antipolar orthorhombic (Pbca) Hf0.25Zr0.75O2 with Sr on 3.12% of the cation sites and compensating vacancies on 1.56% of the O sites, stress-free, one quasi-random Zr24Hf7SrO63 cell
functional: r2SCAN+rVV10
effective CN of Sr: 6.3
mean interatomic distance from Sr to its bonded neighbors: 2.452 Å
effective CN of Zr: 6.7
mean interatomic distance from Zr to its bonded neighbors: 2.144 Å
effective CN of Hf: 6.9
mean interatomic distance from Hf to its bonded neighbors: 2.136 Å

monoclinic (P21/c) ZrO2 with Sr on 6.25% of the cation sites and W on 6.25% of the cation sites, stress-free, one quasi-random Zr28Sr2W2O64 cell
functional: r2SCAN+rVV10
effective CN of Sr: 6.7
mean interatomic distance from Sr to its bonded neighbors: 2.378 Å
effective CN of Zr: 6.6
mean interatomic distance from Zr to its bonded neighbors: 2.141 Å
effective CN of W: 6.2
mean interatomic distance from W to its bonded neighbors: 1.968 Å